Relaxed structures from a DFT study of Ir(acac)(CO)2 adsorbed on Ir(211) precovered with 7.7 O per nm²

They can include metastable forms and reference structures, such as a clean host or a free molecule. Learned potentials proposed many of the starting structures, and made any amorphous part.

A slab (C7H7Ir121O18), relaxed in rev-vdW-DF2 with the first 60 atoms held:
153
Lattice="13.643 0 0 -2.7286 13.3674 0 0 0 27.5" pbc="T T F"
Ir 6.822 0 6
Ir -0.273 1.337 6
Ir 6.276 2.674 6
Ir -0.819 4.01 6
Ir 5.73 5.347 6
Ir -1.364 6.684 6
Ir 5.184 8.02 6
Ir -1.91 9.357 6
Ir 4.639 10.694 6
Ir -2.456 12.031 6
Ir 2.183 0.446 6.788
Ir 8.732 1.782 6.788
Ir 1.637 3.119 6.788
Ir 8.186 4.456 6.788
Ir 1.091 5.792 6.788
Ir 7.64 7.129 6.788
Ir 0.546 8.466 6.788
Ir 7.094 9.803 6.788
Ir 0 11.139 6.788
Ir 6.549 12.476 6.788
Ir 11.187 0.891 7.575
Ir 4.093 2.228 7.575
Ir 10.642 3.565 7.575
Ir 3.547 4.901 7.575
Ir 10.096 6.238 7.575
Ir 3.002 7.575 7.575
Ir 9.55 8.912 7.575
Ir 2.456 10.248 7.575
Ir 9.004 11.585 7.575
Ir 1.91 12.922 7.575
Ir 0 0 8.363
Ir 6.549 1.337 8.363
Ir -0.546 2.674 8.363
Ir 6.003 4.01 8.363
Ir -1.091 5.347 8.363
Ir 5.457 6.684 8.363
Ir -1.637 8.02 8.363
Ir 4.912 9.357 8.363
Ir -2.183 10.694 8.363
Ir 4.366 12.031 8.363
Ir 9.004 0.446 9.151
Ir 1.91 1.782 9.151
Ir 8.459 3.119 9.151
Ir 1.364 4.456 9.151
Ir 7.913 5.792 9.151
Ir 0.819 7.129 9.151
Ir 7.367 8.466 9.151
Ir 0.273 9.803 9.151
Ir 6.822 11.139 9.151
Ir -0.273 12.476 9.151
Ir 4.366 0.891 9.938
Ir 10.914 2.228 9.938
Ir 3.82 3.565 9.938
Ir 10.369 4.901 9.938
Ir 3.274 6.238 9.938
Ir 9.823 7.575 9.938
Ir 2.729 8.912 9.938
Ir 9.277 10.248 9.938
Ir 2.183 11.585 9.938
Ir 8.732 12.922 9.938
Ir 13.354 1.342 10.688
Ir 6.266 2.667 10.672
Ir 12.791 3.995 10.742
Ir 5.701 5.349 10.695
Ir 12.251 6.678 10.747
Ir 5.174 8.024 10.709
Ir 11.721 9.354 10.709
Ir 4.616 10.694 10.712
Ir 11.174 12.045 10.738
Ir 4.075 13.356 10.702
Ir 0.533 8.454 11.45
Ir 6.542 12.472 11.441
Ir 2.166 0.441 11.481
Ir 8.698 1.787 11.498
Ir 1.627 3.126 11.477
Ir 8.16 4.459 11.452
Ir 1.067 5.793 11.473
Ir 7.614 7.14 11.53
Ir 7.076 9.795 11.485
Ir -0.022 11.13 11.499
Ir 9.597 8.908 12.245
Ir 11.192 0.893 12.318
Ir 4.087 2.214 12.272
Ir 10.648 3.559 12.321
Ir 3.546 4.899 12.268
Ir 10.085 6.252 12.274
Ir 2.993 7.562 12.286
Ir 2.436 10.25 12.29
Ir 8.985 11.6 12.317
Ir 1.88 12.912 12.314
Ir 6.521 1.366 13.041
Ir 5.972 3.989 13.036
Ir -0.546 2.703 13.131
Ir -1.034 5.319 13.082
Ir 5.437 6.647 13.086
Ir 4.836 9.324 13.082
Ir 11.449 10.725 13.095
Ir 4.312 12.049 13.117
Ir 11.956 8.018 13.191
Ir -2.715 13.364 13.218
Ir 8.968 0.46 13.78
Ir 2.013 1.848 13.823
Ir 8.399 3.108 13.798
Ir 1.417 4.47 13.837
Ir 7.801 5.739 13.822
Ir 0.29 9.756 13.777
Ir 0.791 7.159 13.887
Ir 7.342 8.356 13.929
Ir 6.84 11.195 13.931
Ir -0.23 12.451 14.009
Ir 9.222 10.181 14.536
Ir 4.428 0.946 14.644
O 0.178 1.537 14.628
Ir 10.768 2.206 14.579
Ir 9.713 7.564 14.624
Ir 2.212 11.514 14.642
Ir 8.688 12.915 14.626
Ir 3.906 3.553 14.666
Ir 3.431 6.252 14.666
Ir 2.749 8.914 14.676
Ir 10.247 4.825 14.784
O 5.931 9.566 14.755
O 12.132 5.126 14.946
O -0.621 8.297 14.922
O 5.373 12.327 14.859
O 8.302 4.457 15.328
O 1.305 5.784 15.314
Ir 11.097 11.827 15.473
O 8.398 8.765 15.712
O 4.106 4.948 15.947
O 3.523 7.706 15.946
O 2.463 13.022 15.852
O 4.465 2.284 16.033
O 10.133 6.361 16.031
O 2.699 10.294 16.048
C -0.527 12.219 15.964
O 9.992 1.903 16.503
C 11.068 10.467 16.758
C 8.573 13.322 16.768
O 0.025 0.018 16.937
H 12.6 2.751 16.9
C 10.092 0.741 17.008
O -0.016 12.256 17.019
C 12.581 0.63 17.099
H 8.555 12.322 17.228
H 5.693 12.838 17.181
O 11.098 9.639 17.559
C 12.685 1.995 17.701
C 8.955 0.214 17.806
H 8.247 1.016 18.049
H 0.032 2.105 18.16
H 11.887 2.197 18.426
H 6.569 13.058 18.71

A slab (C7H7Ir121O18, net moment 0.2 μB), relaxed in rev-vdW-DF2 with the first 60 atoms held:
153
Lattice="13.643 0 0 -2.7286 13.3674 0 0 0 30" pbc="T T F"
Ir 6.822 0 6
Ir -0.273 1.337 6
Ir 6.276 2.674 6
Ir -0.819 4.01 6
Ir 5.73 5.347 6
Ir -1.364 6.684 6
Ir 5.184 8.02 6
Ir -1.91 9.357 6
Ir 4.639 10.694 6
Ir -2.456 12.031 6
Ir 2.183 0.446 6.788
Ir 8.732 1.782 6.788
Ir 1.637 3.119 6.788
Ir 8.186 4.456 6.788
Ir 1.091 5.792 6.788
Ir 7.64 7.129 6.788
Ir 0.546 8.466 6.788
Ir 7.094 9.803 6.788
Ir 0 11.139 6.788
Ir 6.549 12.476 6.788
Ir 11.187 0.891 7.575
Ir 4.093 2.228 7.575
Ir 10.642 3.565 7.575
Ir 3.547 4.901 7.575
Ir 10.096 6.238 7.575
Ir 3.002 7.575 7.575
Ir 9.55 8.912 7.575
Ir 2.456 10.248 7.575
Ir 9.004 11.585 7.575
Ir 1.91 12.922 7.575
Ir 0 0 8.363
Ir 6.549 1.337 8.363
Ir -0.546 2.674 8.363
Ir 6.003 4.01 8.363
Ir -1.091 5.347 8.363
Ir 5.457 6.684 8.363
Ir -1.637 8.02 8.363
Ir 4.912 9.357 8.363
Ir -2.183 10.694 8.363
Ir 4.366 12.031 8.363
Ir 9.004 0.446 9.151
Ir 1.91 1.782 9.151
Ir 8.459 3.119 9.151
Ir 1.364 4.456 9.151
Ir 7.913 5.792 9.151
Ir 0.819 7.129 9.151
Ir 7.367 8.466 9.151
Ir 0.273 9.803 9.151
Ir 6.822 11.139 9.151
Ir -0.273 12.476 9.151
Ir 4.366 0.891 9.938
Ir 10.914 2.228 9.938
Ir 3.82 3.565 9.938
Ir 10.369 4.901 9.938
Ir 3.274 6.238 9.938
Ir 9.823 7.575 9.938
Ir 2.729 8.912 9.938
Ir 9.277 10.248 9.938
Ir 2.183 11.585 9.938
Ir 8.732 12.922 9.938
Ir 13.344 1.324 10.71
Ir 6.253 2.669 10.697
Ir 12.794 4.012 10.712
Ir 5.701 5.35 10.715
Ir 12.254 6.672 10.718
Ir 5.158 8.008 10.709
Ir 11.711 9.353 10.698
Ir 4.607 10.695 10.71
Ir 11.158 12.034 10.716
Ir 4.068 13.356 10.716
Ir 2.171 0.443 11.448
Ir 1.075 5.787 11.441
Ir 7.628 7.127 11.448
Ir 6.533 12.471 11.44
Ir 8.709 1.773 11.489
Ir 1.609 3.116 11.499
Ir 8.154 4.457 11.481
Ir 0.522 8.455 11.491
Ir 7.067 9.8 11.498
Ir -0.034 11.14 11.482
Ir 11.18 0.889 12.302
Ir 4.085 2.231 12.294
Ir 10.656 3.57 12.301
Ir 3.55 4.903 12.31
Ir 10.096 6.229 12.299
Ir 2.992 7.572 12.3
Ir 9.545 8.915 12.293
Ir 2.467 10.253 12.3
Ir 9.009 11.587 12.309
Ir 1.908 12.914 12.298
Ir 6.535 1.361 13.082
Ir 13.081 2.67 13.072
Ir 6.01 3.983 13.085
Ir 11.991 8.045 13.086
Ir 4.897 9.354 13.07
Ir -2.177 10.666 13.088
Ir 12.523 5.344 13.17
Ir 5.427 6.67 13.162
Ir 4.339 12.028 13.16
Ir 10.882 13.354 13.171
Ir 8.978 0.463 13.805
Ir 1.899 1.818 13.821
Ir 8.454 3.118 13.771
Ir 1.369 4.419 13.822
Ir 7.903 5.759 13.806
Ir 0.795 7.145 13.813
Ir 7.354 8.504 13.819
Ir 0.271 9.802 13.774
Ir 6.825 11.101 13.82
Ir -0.282 12.444 13.81
Ir 4.449 0.907 14.667
Ir 10.9 2.189 14.66
Ir 3.836 3.539 14.667
Ir 10.299 4.924 14.67
Ir 3.265 6.263 14.67
Ir 9.897 7.589 14.665
Ir 2.723 8.875 14.657
Ir 9.286 10.224 14.668
Ir 2.118 11.61 14.667
Ir 8.715 12.944 14.671
O 1.147 0.244 14.869
O 0.043 5.567 14.878
O 6.6 6.928 14.865
O 5.497 12.25 14.873
O 10.949 3.629 15.944
O 2.812 10.324 15.933
O 4.468 2.309 16.005
O 3.898 4.967 15.963
O 10.316 6.289 16.036
O 3.262 7.638 16.041
O 9.89 8.985 16.013
O 9.309 11.64 15.977
O 2.18 12.977 16.028
O 11.384 0.939 16.05
H 5.395 9.49 17.285
H 4.671 11.74 17.296
H 7.229 7.022 17.425
H 5.452 7.069 17.485
H 6.167 12.656 17.647
C 6.361 7.129 18.097
C 5.356 12.053 18.092
C 5.909 9.6 18.24
H 6.391 6.303 18.818
C 6.452 8.441 18.816
C 5.955 10.88 18.807
H 4.83 12.696 18.809
O 6.5 11.165 19.943
O 7.059 8.398 19.953
Ir 7.41 9.915 21.251
C 8.223 8.749 22.437
C 7.722 11.319 22.416
O 7.908 12.21 23.124
O 8.725 8.006 23.162
